{"formula": "Ga1 Ge1 Li1 Se4", "sg": "I-4", "xc": "r2SCAN+rVV10", "volume [Å³ per atom]": 24.8}
{"formula": "Bi2AlRhO6", "sg": "R3", "xc": "HSE06 hybrid DFT", "volume [Å³ per atom]": 11.7}
{"formula": "Sn3 Zr5", "sg": "P63/mcm", "xc": "r2SCAN meta-GGA", "volume [Å³ per atom]": 22.8}
{"formula": "Al1 Ge1 La1 O6 Sr1", "sg": "I-4", "xc": "r2SCAN meta-GGA", "volume [Å³ per atom]": 11.0}